First-principles data

formula & case & functional & remark & quadrupole coupling constant C_Q of ¹¹⁵In [MHz] \\
\hline
amorphous InZnO_x (In/Zn = 5/1) & In atom (bonded to 5 O; 3.66 Å from the defect) at an O vacancy with one H 3.7 Å away (charge -1; as H on metal; the missing O was bonded to 3 In; the metals nearest to the vacant site are In at 1.9 Å, In at 2.0 Å, In at 2.4 Å, In at 2.7 Å and Zn at 4.0 Å) & LAK on r2SCAN geometries & such values missed their lab check, which had only other elements; a learned potential made the glass; the structure isn't a minimum in HSE06; it may ionize in a larger cell; metals trap two of the electrons, and in HSE06 such forms are almost never as stable as charge +1 & -217 \\
amorphous In-Ga-Zn oxide (In:Ga:Zn = 3:1:1) & In atom (bonded to 5 O at 2.08 to 2.28 Å), defect-free, quenched sample 8 & LAK on r2SCAN geometries & such values missed their lab check, which had only other elements; a learned potential made the glass & 192 \\
amorphous InZnO_x (In/Zn = 2/1) & In atom (bonded to 5 O; to 6 O without the defect; 2.02 Å from the defect) at an O vacancy (charge +2; the missing O was bonded to 3 In; nearest metals In at 2.0 Å, In at 2.3 Å, Zn at 3.3 Å, In at 3.3 Å and In at 3.6 Å) & LAK on r2SCAN geometries & such values missed their lab check, which had only other elements; a learned potential made the glass; the structure isn't a minimum in HSE06; includes a lasting rearrangement of the glass & 332 \\